Computed values

At the GGA-PBE level, a neutral Li self-interstitial in ordered Na0.5Li0.5Ga4 in #12 (30-atom cell, from the pure elements) (remark: doubtful: it includes the strain energy of another functional's geometry) shows a formation energy of -0.03 eV. At the PET-OMat-S+D3(BJ) (machine-learned potential) level, neutral Te on the In site in InGa3TeSe3 in #156 (under -0.75% of biaxial strain in the (0001) plane (on the ordered crystal's own axes), 32-atom cell, from the pure elements) shows a formation energy of 2.12 eV. At the vdW-DF level, a neutral P interstitial in GaAlNP in P3m1 (under +0.8% of biaxial strain in the (0001) plane, 32-atom cell, from the pure elements) (remark: doubtful: it includes the strain energy of another functional's geometry) shows a formation energy of 3.37 eV. At the MACE-MPA-0+D3(BJ) (machine-learned potential) level, neutral P on the Al site (site 2 of 4) in ordered Ga0.2Al0.8P in #8 (30-atom cell, from the pure elements) shows a formation energy of 2.61 eV. At the r²SCAN level, a neutral Mg monovacancy in magnesium diselenite (MgSe2O5) in #60 (32-atom cell, from the pure elements) shows a formation energy of 8.75 eV. According to PET-OMat-S (machine-learned potential), neutral H at an interstitial site in In6P5As in #21 (24-atom cell, from the pure elements) has a formation energy of 0.88 eV. At the DFT-LDA level, a neutral Te monovacancy (site 1 of 3) in WMoSTe3 in #156 (24-atom cell, from the pure elements) (remark: doubtful: it includes the strain energy of another functional's geometry) shows a formation energy of 2.65 eV. According to GGA-PBE, a neutral Ba monovacancy in Ba2BiTaO6 in #6 (30-atom cell, from the pure elements) has a formation energy of 5.04 eV. According to SevenNet-l3i5 (machine-learned potential), neutral O at an interstitial site in ordered Ge2.5Si0.5N4 in #166 (28-atom cell, from the pure elements) has a formation energy of 1.96 eV. At the GGA-PBE level, a neutral N monovacancy (site 2 of 4) in ordered Ge1.5Si1.5N4 in #44 (28-atom cell, from the pure elements) shows a formation energy of 3.94 eV. According to GGA-PBEsol, neutral Au on the Al site in Li2AuAlAs2 in #160 (24-atom cell, from the pure elements) has a formation energy of 0.14 eV. According to PET-OMat-S (machine-learned potential), a neutral N monovacancy in titanium nitride (TiN) (32-atom cell, Ti-rich) has a formation energy of -0.84 eV. According to SevenNet-l3i5 (machine-learned potential), neutral B on the P site (site 2 of 2) in B3N2P in #8 (36-atom cell, from the pure elements) has a formation energy of -0.48 eV. According to SevenNet-0 (machine-learned potential), neutral H at an interstitial site in platinum (Pt) (27-atom cell, from the pure elements) has a formation energy of 0.60 eV. According to SevenNet-0 (machine-learned potential), a neutral S monovacancy (site 2 of 3) in NbWS3Se in #156 (24-atom cell, from the pure elements) (remark: doubtful: it includes the strain energy of another functional's geometry) has a formation energy of 2.86 eV. According to WC, neutral Te on the Sb site in a sheet of antimony telluride (Sb2Te3) (35-atom cell, Te-rich) (remark: doubtful: it includes the strain energy of another functional's geometry) has a formation energy of 0.85 eV.